First-principles data

crystal	space group	method	remark	mixing energy relative to IrSnSe4 and IrGeSe4 in the C2/m structure [meV/atom]
Ir2SnGeSe8	P-1	PET-OMat-S (machine-learned potential)	doubtful: it includes the strain energy of another functional's geometry	4.700